Simulation summary

crystal & symmetry & functional & remark & formation energy [eV/atom] & experimental value \\
\hline
tungsten gold selenide (W$_{2}$AuSe$_{4}$) & Fd$\bar{3}$m & PET-OMat-S (machine-learned potential) & - & 0.06 & - \\
titanium tungsten germanide (TiW$_{2}$Ge$_{2}$) & P4/mbm & TM & doubtful: it includes the strain energy of another functional's geometry & -0.08 & - \\
aluminum titanium niobium nitride (AlTi$_{2}$NbN$_{4}$) & R3m & DFT (r2SCAN) & - & -1.62 & - \\
Ti$_{3}$S$_{2}$Te$_{4}$ & P3m1 & r2SCAN+rVV10 & doubtful: it includes the strain energy of another functional's geometry & -1.08 & - \\
TiNbNiSi3 & Amm2 & BEEF-vdW & - & -0.44 & - \\
intermetallic La$_{2}$Ir$_{3}$CuTl$_{4}$ & P$\bar{4}$m2 & DFT (r2SCAN) & - & -0.13 & - \\
Sb$_{3}$AsSeS$_{2}$ & Cm & DFT (r2SCAN) & doubtful: it includes the strain energy of another functional's geometry & -0.04 & - \\
ZrTaTi2Si4 & Pmmm & r2SCAN+rVV10 & doubtful: it includes the strain energy of another functional's geometry & -0.46 & - \\
cubic tungsten carbide & - & DFT (r2SCAN) & - & 0.28 & WC (simple hexagonal metal sublattice, P-6m2): formation enthalpy -41 kJ/mol (298 K) \\
lutetium selenide (LuSe$_{2}$) & Pma2 & DFT (PBEsol) & - & -1.49 & - \\
intermetallic Co$_{3}$Cu$_{8}$ & C2/m & SevenNet-l3i5 (machine-learned potential) & - & 0.07 & - \\
ordered SrSi$_{0.25}$Ge$_{0.75}$ & Cm & DFT (LDA) & doubtful: it includes the strain energy of another functional's geometry & -0.64 & - \\
niobium selenide (Nb$_{5}$Se$_{4}$) & I4/m & DFT (LDA) & doubtful: it includes the strain energy of another functional's geometry & -0.73 & - \\
Mo2NbVSe8 & Pmm2 & r2SCAN+D3(BJ) & - & -0.80 & - \\
NaTi2O4 & Pnma & SevenNet-l3i5 (machine-learned potential) & - & -2.76 & - \\
Cd$_{2}$Hg$_{3}$S$_{2}$Te$_{3}$ & Imm2 & PET-OMat-S (machine-learned potential) & - & -0.11 & - \\
Sc$_{2}$H$_{2}$ClBr$_{3}$ & P3m1 & PET-MAD-S 1.6+D3(BJ) (machine-learned potential) & - & -1.76 & - \\
ordered Zr$_{0.2}$Ti$_{0.8}$Se$_{2}$ & P$\bar{3}$m1 & r2SCAN-L & doubtful: it includes the strain energy of another functional's geometry & -1.27 & - \\
intermetallic Co$_{3}$Pt$_{8}$ & C2/m & SOGGA & doubtful: it includes the strain energy of another functional's geometry & -0.05 & - \\
Ba$_{2}$Na$_{2}$Te$_{2}$Se & C2/m & PET-OMat-S (machine-learned potential) & - & -1.41 & - \\
rubidium sodium manganese hydride (RbNaMnH$_{6}$) & F$\bar{4}$3m & DFT (PBEsol) & - & -0.05 & - \\
ordered Cd$_{0.25}$Zn$_{0.75}$Se & I$\bar{4}$2m & MS-PBEl & - & -0.63 & - \\
indium sodium sulfide (InNaS) & R$\bar{3}$m & PET-OMat-S (machine-learned potential) & - & -0.22 & - \\
yttrium aluminum chloride (YAlCl$_{6}$) & C2 & r2SCAN+D3(BJ) & - & -2.23 & - \\
intermetallic Hf$_{3}$RhFe$_{2}$Al$_{3}$ & P$\bar{6}$2m & hybrid DFT (HSE06) & - & -0.32 & - \\
strontium titanium nickel arsenide (SrTiNiAs$_{2}$) & I$\bar{4}$m2 & DFT (PBEsol) & - & -0.91 & - \\
SrZn5P4 & P-3m1 & TPSS & doubtful: it includes the strain energy of another functional's geometry & -0.36 & - \\
zirconium platinum silicide (Zr$_{4}$PtSi$_{4}$) & C2/m & SCAN & doubtful: it includes the strain energy of another functional's geometry & -1.10 & - \\
intermetallic Co$_{2}$RhNi$_{2}$Al$_{5}$ & P4mm & DFT (LDA) & doubtful: it includes the strain energy of another functional's geometry & -0.74 & - \\
RuZr5N5 & C2/m & DFT (LDA) & doubtful: it includes the strain energy of another functional's geometry & -1.73 & - \\
RuCo$_{3}$Ge$_{3}$Si & R3 & DFT (r2SCAN) & doubtful: it includes the strain energy of another functional's geometry & -0.18 & - \\
Ni12AlP3 & P4/mmm & hybrid DFT (HSE06) & - & -0.27 & - \\